gaseous GeH2MeCl⁻, doublet, anion of: chloro(methyl)germane by ωB97X-D3(BJ) (remark: the ion is at best metastable) → length of the shortest bond between central Ge and ligand H 1.563 Å, center-to-ligand d_max(Ge–H) 1.620 Å, interatomic distance d(Ge-C) 1.984 Å, interatomic distance d(Ge-Cl) 2.690 Å, angle subtended at Ge by C and Cl 91 deg, smallest angle subtended at germanium by its carbon and hydrogen neighbours 102 deg
gaseous GeH3(OtBu) by PBE0-D3(BJ) → smallest Ge-H interatomic distance, central atom to ligand 1.523 Å, longest Ge–H distance from central atom to ligand 1.533 Å, Ge-O bond length (central atom to ligand) 1.775 Å, IAO atomic charge at the Ge center 0.73 e, q_Bader(Ge), central atom 1.68 e
gaseous GeH3(NH2), name: aminogermane by ωB97X-D3(BJ) → length of the shortest bond between central Ge and ligand H 1.533 Å, center-to-ligand d_max(Ge–H) 1.544 Å, interatomic distance d(Ge-N) 1.843 Å, smallest ∠(H–Ge–H) 109 deg, ∠(H–Ge–H)_max 111 deg, smallest angle subtended at germanium by its hydrogen and nitrogen neighbours 107 deg